First-principles data

Task: estimate the PET-MAD-S 1.6 (machine-learned potential) result for AlPd2Cu (P4/mmm).
Answer: energy of formation -0.61 eV per atom

Task: estimate the DFT-PBEsol result for Fe2Co3Cu3 (P-4m2, no. 115) (+2% uniaxial strain along [110]).
Answer: volume 11.0 Å³ per atom

Q: What does r²SCAN0 give for Cu2SnS2Te (Imm2, no. 44)?
A: The calculated band gap is 1.56 eV.

Q: What does r²SCAN+rVV10 give for Ge2S3Te (P3m1) (on the lattice of Sn2S3Te)?
A: The calculated band gap is 0.00 eV.

Q: What does DD-RSH-CAM give for CdHfN2 (I41/amd, no. 141)?
A: The calculated band gap is 1.51 eV.

Task: estimate the DFT (LDA) result for LaIrGe2 (Cmcm, no. 63).
Answer: calculated band gap 0.00 eV

Task: estimate the hybrid DFT (HSE06) result for Mo4NbN4 (I4/m, no. 87).
Answer: calculated band gap 0.00 eV

Task: estimate the MACE-MPA-0 (machine-learned potential) result for BaSrGeS4 (P21/m, no. 11) (-1.6% uniaxial strain along [100]).
Answer: energy relative to the unstrained cell 0.760 meV/atom and uniaxial stress, positive in tension -0.531 GPa

Q: What does DFT (r2SCAN) give for Cu2ZnTiS2Se2 (Ama2)?
A: The density of states within about 0.4 eV of the Fermi level is 0.374 states/eV per atom, the spin polarisation near the Fermi level is 41.50 %, the largest spin moment on one atom is 0.363 μB and the energy relative to the Fmm2 order is 74.02 meV/atom.

Q: What does DFT (r2SCAN) give for LaPd2Al2 (P4/nmm, no. 129) (+1.5% biaxial strain in the (001) plane)?
A: The calculated band gap is 0.00 eV.

Q: What does r²SCAN+rVV10 give for CuAl8 (I4/mmm) (+2% biaxial strain in the (001) plane)?
A: The volume is 15.7 Å³ per atom.

Q: What does SevenNet-l3i5 (machine-learned potential) give for MnV5Cr2 (I4/mmm, no. 139)?
A: The lowest optical phonon at the zone centre (negative if imaginary) is 147.3 cm⁻¹.